DFT results

| crystal | system | theory | remark | minimum log10 ratio of the uptake rate on W(110) to that on SiO2 at 250 °C | minimum log10 ratio of the uptake rate on W(110) to that on SiO2 at 350 °C | upper limit of log10 of the uptake rate on W(110) over that on SiO2 at 250 °C | upper limit of log10 of the uptake rate on W(110) over that on SiO2 at 350 °C |
|---|---|---|---|---|---|---|---|
| bare W(110) versus amorphous SiO2 with 4.1 OH per nm² | initial uptake of tricarbonyl(trimethylenemethane)ruthenium after the inhibitor aniline (100 Pa; a layer with a one-molecule gap in each cell wherever it stays), precursor at 10 Pa | transition-state theory on optB88-vdW//r2SCAN+rVV10 (no better than guessing on published processes) | r2SCAN+rVV10 missed its lab check on sticking probabilities; first steps on ideal surfaces, not a film's selectivity; one patch of a glass that a learned potential made; the limits are for a further step that takes 1 s or no time; the reference surface relaxed to a lower form; the slab has a lower form; this approach missed its lab check on selectivity; uptake on W(110) may be too high | 4.7 | 4.8 | 6.9 | 8.7 |